Computed values

When Sr3Ag4Zn2 [C2/m, monoclinic] is calculated with r2SCAN, the visible light transmittance of a 10 nm film is 40 %, the hyperbolic bandwidth is 0.00 eV and the mean interband ε″ (800–2500 nm) is 25.

We ran r2SCAN on BaAu2F12 [P-43m] and found that its cell volume per atom is 18 Å3/atom.

When Mg8Ni2Pd [C2/m, monoclinic] is calculated with r2SCAN, the imaginary part of the interband dielectric function at 3 eV is 8.7 and the imaginary part of the interband dielectric function at 5 eV is 3.1.

We ran r2SCAN on Sr2ZnNpS5 [Cmc21, orthorhombic] and found that its electron DOS mass m_de is 13 m₀, its effective density of states in the conduction band at room temperature is 1.2e+21 per cm³, its energy separation to the next conduction band of the same spin is 0.00 eV, its hole eff. mass is 5.2 m₀, its m_h* (DOS) is 8.7 m₀ and its N_V (300 K) is 6.4e+20 per cm³.

We ran r2SCAN on Mo2Rh3Ir3 [Amm2] and found that its imaginary part of the interband dielectric function at 3 eV is 41 and its imaginary part of the interband dielectric function at 5 eV is 9.6.

When Ag2RhF5 [Cmcm, orthorhombic] is calculated with HSE06, the computed minimum direct energy gap is 2.68 eV and the computed band gap including spin-orbit coupling is 2.54 eV.

We ran r2SCAN on MgIr2In2 [Immm] and found that its mean Bader effective charge Q_B of Mg is 1.60 e, its mean Bader effective charge Q_B of Ir is -1.43 e and its mean Bader effective charge Q_B of In is 0.63 e.

We ran r2SCAN on CaMg14Sb [Amm2] and found that its ΔE_f is -0.1 eV/atom.